DFT results

1. Cl at the Σ3 (112)[1-10] symmetric tilt grain boundary (coherent twin) in bcc Mo, substituting for Mo, 2.74 solute atoms per nm²: r2SCAN + Landauer transport (remark: this method missed its lab check on pure metals' clean boundaries; may not be converged) specific resistance added to the clean boundary's 0.265 fΩ m², specific resistance 0.919 fΩ m², mean electron reflection probability 52.4 %, Landauer conductance per area 0.5707 ×10¹⁵ S/m²